Simulation summary

an extra Mn atom in amorphous HfO2 (charge +4, mean over cells' lowest sites) was studied in DFT-r2SCAN (remark: a learned potential made the glass), where its Bader charge of Mn equals 1.96 e and its total magnetic moment equals 3 μ_B.